* SiO2(101) (α-cristobalite, 4.9 single silanols/nm²), reaction O-H* + Si(OMe)4 → O-Si(OMe)3* + MeOH (first ligand exchange), 1.63 nm² cell: RPBE//r2SCAN+rVV10 (remark: not checked against measurements) reactant adsorption energy (negative if bound) 0.02 eV, ΔE_rxn (separated reactants → separated products) -0.21 eV, net energy change from isolated reactants to isolated products at the most favorable site examined -0.20 eV, net energy change for adsorption plus surface reaction, starting from separated reactants and excluding product desorption 0.07 eV, energy change on desorption of the product molecule (adsorbed → gas) -0.28 eV